Computed values

We ran HSE12s on the (110) surface of ZrPd4Zn5 in P4/mmm (8.7 Å film) and found that its work function is 4.4 eV.
We ran PBEsol on Y₃Sb₂S in P3̄m1 and found that its energy of formation is -1.5 eV/atom.
We ran LDA on the (10-10) surface of CoCuSn2 in P-3m1 (3.4 Å film) and found that its density of states within about 0.2 eV of the Fermi level is 1.368 states/eV per atom, its spin polarisation near the Fermi level is -59.57 % and its largest spin moment on one atom is 0.868 μB.
We ran r²SCAN on orthorhombic perovskite FeNaF₃ and found that its energy of formation is -2.6 eV/atom.
When the (100) surface of Au4InSnSb2 in I4/mmm (11.3 Å film) is calculated with HSE06, the calculated band gap is 0.0 eV.
When Cu₂Au in P6₃/mmc is calculated with vdW-DF3-opt1, the density of states within about 0.4 eV of the Fermi level is 0.316 states/eV per atom.
When a (100)-oriented surface of Zn₂Pt₂Ba in I4/mmm (film thickness 6.5 Å) is calculated with r²SCAN (remark: doubtful), the work function is 3.5 eV.
We ran HSE03 on neutral antisite Ge on the Sn sublattice (Ge_Sn) in SnGe₁₁ in R3 (supercell of 48 atoms) and found that its density of states within about 0.4 eV of the Fermi level is 0.024 states/eV per atom.
We ran revTPSS on Nb substituting for Ta in HfTaC2 in R-3m (1 in 7) (remark: doubtful: it includes the strain energy of another functional's geometry) and found that its substitution energy is 0.3 eV.
When a neutral Zn vacancy in La5Ag2Zn in I4/mcm (32-atom cell, from the pure elements) is calculated with r²SCAN, the defect formation energy is 1.1 eV.
When AlGa₃BAs₅ in Cm is calculated with WC, the hole mass (harmonic mean over directions) is 0.126 m_e.
When a neutral Cd vacancy (site 1 of 2) in Mg2Cd3S5 in Imm2 (30-atom cell) is calculated with r²SCAN, the mean outward shift of the defect site's first shell of neighbours is -0.051 Å and the largest shift of a host atom is 0.071 Å.